Calculated properties

intermetallic LaHfCo (No. 129); r²SCAN; Drude plasma energy ħΩ_p 4.71 eV; root-mean-square Fermi velocity 4.43 ×10⁵ m/s; product of electrical resistivity ρ and carrier mean free path λ 10.3 ×10⁻¹⁶ Ω m²; min. plasma freq. 4.18 eV; ωp,max 5.63 eV; resistivity–mean free path product along the best axis 7.70 ×10⁻¹⁶ Ω m²
iron cobalt rhodium silicide (Fe4CoRhSi2) (No. 115); r²SCAN; Drude plasma energy ħΩ_p 4.37 eV; root-mean-square Fermi velocity 4.31 ×10⁵ m/s; product of electrical resistivity ρ and carrier mean free path λ 13.5 ×10⁻¹⁶ Ω m²; min. plasma freq. 4.36 eV; ωp,max 4.40 eV; resistivity–mean free path product along the best axis 13.3 ×10⁻¹⁶ Ω m²
intermetallic La3IrZn3 (No. 12); r²SCAN; Drude plasma energy ħΩ_p 2.89 eV; root-mean-square Fermi velocity 3.12 ×10⁵ m/s; product of electrical resistivity ρ and carrier mean free path λ 19.3 ×10⁻¹⁶ Ω m²; min. plasma freq. 2.28 eV; ωp,max 3.16 eV; resistivity–mean free path product along the best axis 16.3 ×10⁻¹⁶ Ω m²
La3ScSn2 (Immm); r²SCAN; Drude plasma energy ħΩ_p 2.03 eV; root-mean-square Fermi velocity 2.65 ×10⁵ m/s; product of electrical resistivity ρ and carrier mean free path λ 34.5 ×10⁻¹⁶ Ω m²; min. plasma freq. 1.66 eV; ωp,max 2.49 eV; resistivity–mean free path product along the best axis 25.1 ×10⁻¹⁶ Ω m²